First-principles data

H-terminated Ge(111) (one H per surface Ge atom), band of the bend of GeH bonded to three Ge (2 modes per cell) at the reacting site before the step Ge-H* + HfCl4 → Ge-HfCl3* + HCl, cell area 1.2 nm²
functional: DFT-PBEsol
remark: not checked against measurements
absolute IR intensity A per cell (E-field perpendicular to the surface): 0.0 km/mol

wurtzite Al0.75Sc0.25N with B on 8.33% of the cation sites, (0001) film at -3% biaxial strain, one quasi-random Al32Sc12B4N48 cell, lowest unconstrained path found for polarization reversal in 48 formula units
functional: DFT-r2SCAN
remark: not checked against measurements
polarization reversal barrier: 55.2 meV per formula unit

reaction between adsorbed Al(CH₃CH(CH₂)CH₃)3 and adsorbed Ta(CH₃)₃Cl₂ yielding Al(CH₃CH(CH₂)CH₃)3Cl and Ta(CH₃)₃Cl adsorbates on aluminum-terminated Al₃Ta(110)
functional: rev-vdW-DF2
length of the breaking Ta-Cl bond in the transition state: 3.07 Å
forming Al-Cl bond distance at the TS: 3.81 Å
ν‡ (magnitude of the imaginary frequency, fixed slab): 66 1/cm
net Bader charge of the adsorbate at the transition state: -2.28 e
zero-point energy contribution to the forward activation barrier: 0.06 eV

interstitial H near the interface of amorphous Al2O3 on β-Ga2O3(-201), d = 5.3 Å from interface 1 into a-Al₂O₃, bonding: 1 O (q = +1), 2 Al (q = -1)
functional: DFT-HSE06
remark: one site in one model
net spin magnetic moment in charge state 0: 1 Bohr magnetons
intrinsic atomic orbital charge, H atom, q = 0: 0.07 e
highest Hirshfeld atomic spin density, on H, q = 0: 0.48 Bohr magnetons

aminobenzene on an otherwise adsorbate-free W(110) facet, molecular adsorption, coverage 0.88 nm⁻²
functional: rev-vdW-DF2
shortest interfacial C-W bond, adsorbate C to substrate W: 2.21 Å

single Cl₂ molecule on freestanding graphene with a pore formed by removing one six-carbon ring and substituting N for the 6 edge atoms, in its well within the opening
functional: r2SCAN+rVV10
centre-of-mass height above the mid-plane of the sheet: 0.00 Å
lateral COM distance from the defect centre: 0.00 Å
acute angle between the molecule's axis and the sheet's normal: 0 degrees
charge carried by the molecule according to Bader partitioning: 0.05 e
shortest contact distance d_min from Cl in the molecule to N in the sheet: 3.02 Å
Cl-Cl bond length in the molecule: 1.953 Å

HF adsorbed on bare TiC(100), coverage 0.82 per nm², intact
functional: r2SCAN+rVV10
remark: this method missed its lab check; at best metastable, as a reacted form is lower in r2SCAN+rVV10
adsorption energy (negative if bound): -0.56 eV

C on O's site with added F near the interface of amorphous SiO₂ on amorphous InGaZnO₄ (model 2), at a depth of 4.0 Å in amorphous InGaZnO₄ from interface 1
functional: HISS
remark: one site in one model; includes a wider rearrangement of the stack; not checked against measurements
F binding energy at fixed charge state q = +1 (free-atom reference, positive = bound): 6.34 eV
binding energy of F relative to a free F atom (positive if bound), Fermi level at the CBM of amorphous InGaZnO₄: 4.80 eV

heavily indium-doped 3C-SiC (F-43m) with 0.926% carbon-site substitution (4.5×10²⁰ cm⁻³), neutral dopants in a periodic supercell, undoped r2SCAN lattice parameters, without SOC
functional: DFT-r2SCAN
remark: not checked against measurements
shift due to doping of the lowest-lying minority-spin state of the split conduction band minimum (CBM): -0.062 eV
share of the minority-spin CBM spectral weight carried by the lowest split level: 32 %
doping-induced conduction-band-edge shift ΔEc for the second-lowest split component (minority spin): 0.048 eV
spectral weight of the second-lowest-energy component of the split conduction band minimum in the minority-spin channel: 66 %

wurtzite AlN with Ca on 4.17% of the cation sites and Si on 4.17% of the cation sites, stress-free, one quasi-random Al44Ca2Si2N48 cell
functional: r2SCAN+rVV10
N effective coordination number: 3.8
average bond length of N: 1.887 Å

RuCp2 adsorbed on Ir(111), with a quarter layer of O in fcc hollows (2×2), molecular adsorption, coverage 0.98 nm⁻²
functional: r2SCAN+rVV10
remark: partly dissociated, with a bond stretched by over 18%
q_ads (Bader, net): 0.38 e
adsorption-induced work function change: -2.11 eV

isolated neutral Kr–Sr diatomic system, lowest-energy state found, classical scattering from the repulsive branch, as a function of c.m. collision energy
functional: scalar-relativistic CCSD(T)
remark: not checked against measurements; less sure, as one determinant describes the pair poorly
cross section for momentum transfer at an energy of 100 eV: 5.35 Å²
cross section for momentum transfer at an energy of 300 eV: 3.09 Å²
cross section for momentum transfer at an energy of 1000 eV: 1.55 Å²
cross section for momentum transfer at an energy of 3000 eV: 0.813 Å²

vitreous ZrO₂, reaction Zr-O + NH3 → Zr-NH2 + H-O of one molecule with one Zr-O bond, breaking one 2.03 Å bond, chosen for its low saddle-point energy, between an attacked Zr with 7 O ligands and a leaving O linking 3 Zr at 106° and 110° to the bond
functional: r2SCAN on r2SCAN+rVV10 geometries
remark: not checked against measurements; a learned potential made the glass; other bonds change too; the search is unsure in glasses with a metal
pre-reactive complex energy relative to the separated reactants (free molecule and empty glass): -0.02 eV

α-cristobalite SiO₂(101) with 4.9 single Si-OH groups per nm², reaction O-Si(nPr)Cl2* + H2O + H2O → O-Si(nPr)Cl(OH)* + HCl + H2O (co-reactant's ligand exchange; following O-H* + Si(nPr)Cl3 → O-Si(nPr)Cl2* + HCl; the grafted Si is bonded to one O of the surface), 1.63 nm² surface cell
functional: HSE06-D3(BJ)//r2SCAN+rVV10
remark: r2SCAN+rVV10 missed its lab check on barriers; a higher saddle may lie on the way; a lower path may exist
forward reaction barrier from the adsorbed state: 0.95 eV
saddle-point energy relative to the separated reactants: -0.20 eV
ΔE‡_rev (adsorbed products): 0.79 eV
overall activation energy, largest rise from any state to a later one, with desorption included: 0.98 eV

a-GaZnO (Ga:Zn = 1:1), Ga atom (bonded to 4 O; to 5 O without the defect; 2.45 Å from the defect) at an O vacancy holding one H (charge +1; as H on metal; the missing O was bonded to 2 Ga and 2 Zn; nearest metals Zn at 1.8 Å, Zn at 2.0 Å, Ga at 2.5 Å, Zn at 3.0 Å and Ga at 3.0 Å)
functional: DFT-r2SCAN
remark: such values missed their lab check; a learned potential made the glass
⁷¹Ga quadrupole coupling constant (C_Q): -16.8 MHz
quadrupolar asymmetry parameter ηQ: 0.82

gaseous ZrCl4(NH3), name: amminetetrachlorozirconium
functional: ωB97M-V//ωB97X-D3(BJ)
proportion of Cl 3p character in the vertically ionised molecular orbital: 99 %
r_rms (ionized orbital, vertical ionization): 2.1 Å

CFO* → CO* + F* on Ru(0001)
functional: r2SCAN+rVV10//rev-vdW-DF2
remark: the same calculation in rev-vdW-DF2 missed its lab check
forward activation barrier from the adsorbed reactant: 0.25 eV

single Rh atom on freestanding pristine monolayer 1H-NbS₂, at the top of the penetration barrier
functional: rev-vdW-DF2
E_def of the sheet: 3.65 eV

zero-bias MIM junction of FE Hf₀.₅Zr₀.₅O₂(001) (Pca2_1) with Mo(110) on both sides, 8 cation planes thick, ordered alloy, bcc Mo strained to fit the film, abrupt single-domain model, polarization counted from cubic fluorite, with Ta in place of all the outermost cations and 1/2 O added for each outermost cation at its top interface, polarized away from the top interface, at the interface that the polarization points away from
functional: r2SCAN+rVV10
remark: not checked against measurements; the film reconstructed here
areal density of contacts between oxygen in the film and molybdenum in the electrode: 21.5 per nm²
min. contact length (film O to electrode Mo): 2.04 Å
⟨d⟩ of O(film)–Mo(electrode) contacts: 2.18 Å
areal density of contacts between tantalum in the film and molybdenum in the electrode: 22.7 per nm²
min. contact length (film Ta to electrode Mo): 2.65 Å
⟨d⟩ of Ta(film)–Mo(electrode) contacts: 3.27 Å

Ir(cyclo[CCHCHCHCH]) adsorbed on Al/Ir-terminated IrAl(110)
functional: optB88-vdW//rev-vdW-DF2
remark: the same calculation in rev-vdW-DF2 missed its lab check
reaction energy of formation from solid iridium, gaseous CH₄ and gaseous H₂: 6.25 eV

bixbyite In₂O₃(111) hydroxylated to 3.4 bridging OH groups per nm², band of the bend of OH bonded to three In (the higher in wavenumber of 2 such; one mode per cell) at the reacting site after the step O-H* + MoO2Cl2 → O-MoO2Cl* + HCl, cell area 1.8 nm²
functional: DFT-PBEsol
remark: not checked against measurements; noisy force constants; the product may have lower forms; rough, from few k-points
IR intensity per cell summed over both in-plane directions: 120 km/mol

Ti₂AlC [P6₃/mmc], B trapped at a vacancy of C, B adjacent to 6 Ti, counting the cost of creating the vacancy, α-rhombohedral boron as B source, pure C as sink for the removed atom
functional: DFT-r2SCAN
remark: not checked against measurements
E_sol (no ZPE): 1.58 eV

bare α-Al2O3(0001), ordered monolayer of the carboxylic acid C9H18O2 (R-COOH → RCOO* + H*, R = octyl, H* on a surface anion), 2.56 molecules per nm², 1 per cell
functional: optB88-vdW on rev-vdW-DF2 geometries
remark: this kind of calculation missed its lab check; such changes were mostly too negative
coating-induced work function change Δφ from the vacuum level shift under flat-band conditions: -1.21 eV

silicon (100) surface (2×1) whose dimers each carry one hydrogen atom and one OH group, with all the groups on the same side of the row, I atom (bonded to Hf; one of 4 alike) of intact adsorbed HfI4, θ = 0.85 nm⁻²
functional: r2SCAN ΔSCF on r2SCAN+rVV10 geometries
remark: not checked against measurements
chemical shift ΔEb of the iodine 3d5/2 binding energy relative to iodine bonded to hafnium in HfI₄ vapour: -2.22 eV
I 3d5/2 CLS in the initial-state approximation, relative to I bonded to Hf in isolated HfI₄ molecules: -1.10 eV
final-state effect on the I 3d5/2 core-electron binding energy shift from I bonded to Hf in gaseous HfI₄: -1.12 eV

AlN [P6₃mc], wurtzite phase, (112̄0) biaxial tension, equal in-plane strains, zero stress normal to the plane
functional: DFT-r2SCAN
ΔV/V0 at 0.8% biaxial strain: 1.1 %
ΔV/V0 at 2% biaxial strain: 3.0 %
ΔV/V0 at 4% biaxial strain: 6.2 %
ΔV/V0 at 6% biaxial strain: 9.7 %
ΔV/V0 at 8% biaxial strain: 13.3 %
ΔV/V0 at 10% biaxial strain: 17.1 %

*SiHBr → *SiBr + *H on t-WSi₂(112) (tetragonal phase, Si-terminated)
functional: RPBE//rev-vdW-DF2
remark: the surface itself rearranges; the barrier may be too low, as DFT didn't follow the whole path
forward activation barrier from the adsorbed reactant: 0.60 eV

the gas-phase dissociative ionization e⁻ + GeH3(NH2) → GeH3 + NH2⁺ + 2 e⁻
functional: CCSD(T)//ωB97X-D3(BJ)
remark: not checked against measurements
thermodynamic threshold (T = 0 K): 14.69 eV

atomic H adsorbed on Mo(110) precovered with 1.1 C6H6 per nm², 1.75 nm² cell
functional: optB88-vdW//rev-vdW-DF2
remark: the same calculation in rev-vdW-DF2 missed its lab check on clean surfaces
ΔEf (vs. H₂(g)): -0.69 eV

gaseous PO(OH), name: hydroxooxophosphorus
functional: ωB97X-D3(BJ)
zero-point energy correction: 0.491 eV

amorphous phase of In-Ga-Zn-O with 1:1:2 cation stoichiometry, O atom (neighbours Ga at 1.88 Å (which has 4 O), In at 2.05 Å (5 O), In at 2.18 Å (4 O); 2.8 Å from the defect) at an O vacancy (charge +1; the missing O was bonded to 3 In and 1 Zn; nearest metals Zn at 1.9 Å, In at 2.1 Å, In at 2.4 Å, In at 2.7 Å and Zn at 3.6 Å)
functional: DFT-r2SCAN
remark: a learned potential made the glass; it may ionize in a larger cell; this form is never the stable one in HSE06
s-orbital spin population in the atom's PAW sphere: 0.013 electrons
spin-up minus spin-down p occupancy of the atom's PAW sphere: 0.050 electrons

β-Ga₂O₃ [C2/m], N on the O site complexed with C on the O site, charge 0, spin 1/2, on the O site with 3 Ga at a mean 1.87 Å and the O site with 3 Ga at a mean 1.87 Å, about Cs symmetry, nucleus: Ga with 5 O at 1.95 to 2.21 Å and 1 C at 2.01 Å, 2.01 Å from the atom with the most spin
functional: DFT-HSE06
remark: this charge is never the stable one; the isotropic part lacks core polarization
principal value of A(⁶⁹Ga) closest to zero: -127 MHz
⁶⁹Ga principal hyperfine coupling constant (second largest in magnitude): -131 MHz
⁶⁹Ga principal hyperfine coupling constant (largest in magnitude): -133 MHz

TiSi(210) surface reaction CHC* → C2* + H* (Si-terminated slab, cell edges b < c < a)
functional: r2SCAN+rVV10//rev-vdW-DF2
remark: not checked against measurements
ΔEr (each adsorbed species calculated separately): 0.48 eV